Calculated properties

Within DFT-PBEsol, Ga4PAsSb2 in Pmm2 is found to have a K0 of 63 GPa.
Within DFT-r2SCAN, MoPt2-type WPt2 (-0.75% uniaxial deformation along [100]) (remark: without LO-TO splitting) is found to have a maximum zone-center phonon frequency (no LO-TO splitting) of 188 cm-1.
Within DFT-PBEsol, YInTe2 in R-3m is found to have a GH of 22.58 GPa, an E_VRH of 55.28 GPa, a single-crystal elastic constant C11 of 59.49 GPa, a single-crystal elastic constant C12 of 13.99 GPa, a single-crystal elastic constant C13 of 23.52 GPa and a single-crystal elastic constant C33 of 60.81 GPa.
Within B1WC, W2S3Te in P3m1 (uniaxial ε_[11-20] = +2%, ε⊥ = 0) is found to have a calculated band-gap energy of 0.91 eV.
Within GFN1-xTB (tight binding), Al4As3Sb in Pmm2 (-0.5% (001) biaxial strain) is found to have an energy difference ΔE with respect to the unstrained lattice of 0.257 meV/atom and a half-trace of the in-plane stress tensor (compression negative) of -0.377 GPa.
Ge2IBr3 in P-3m1 was studied in SCAN0 (remark: doubtful: it includes the strain energy of another functional's geometry), where its mixing enthalpy with respect to P-3m1 GeI2 and P-3m1 GeBr2 equals 4.111 meV/atom.
Within DFT-r2SCAN, Cd4HgSe5 (cadmium mercury selenide) in I-4 (remark: without LO-TO splitting) is found to have a maximum zone-center phonon frequency (no LO-TO splitting) of 188 cm-1.
Within HSE06+D3, Bi4Sb2S3 in P-3m1 (+0.75% biaxial strain in the (0001) plane) is found to have a calculated band-gap energy of 0.74 eV.
Within DFT-PBEsol, CsSiH2 in C2 is found to have an elastic-constant Debye temperature TD of 107.9 K.
Within DFT-PBEsol, Rb2K3AgO2Te in Pmm2 (+2% (100) biaxial strain) is found to have an atomic volume of 31.7 Å³/atom.
PbP2Te4 in R-3m was studied in rVV10, where its lowest zone-centre optic mode frequency (negative when imaginary) equals -71.54 cm-1.
Within BEEF-vdW, CaO2 (calcium oxide) in C2/c is found to have an atomic volume of 13.4 Å³/atom.